{"compound": "CuRh2Si", "space_group": "#123", "method": "DFT (PBEsol)", "density of states within about 0.4 eV of the Fermi level [states/eV per atom]": 0.486}
{"compound": "Pt3CoTi4Si4", "space_group": "#6", "method": "r2SCAN+rVV10", "density of states within about 0.4 eV of the Fermi level [states/eV per atom]": 0.523}
{"compound": "AlZnCu2Se4", "space_group": "#121", "system": "neutral missing Zn atom (VZn), 32-site supercell", "method": "GAM", "density of states within about 0.4 eV of the Fermi level [states/eV per atom]": 0.593}
{"compound": "Heusler AlCo2Ta", "system": "Sb-on-Ta substitution (SbTa), substituted fraction x = 1/8", "method": "DFT (PBEsol)", "density of states within about 0.4 eV of the Fermi level [states/eV per atom]": 0.644, "spin polarisation near the Fermi level [%]": -10.68, "net spin moment of the cell [μB]": 13.87, "largest spin moment on one atom [μB]": 0.969}